[DFT-r2SCAN] Ga2 Li2 O1 S3 (space group Pc) (remark: doubtful: it includes the strain energy of another functional's geometry): energy relative to the composition-weighted average of LiGaO2 and LiGaS2 in their Pna21 forms = 32.58 meV/atom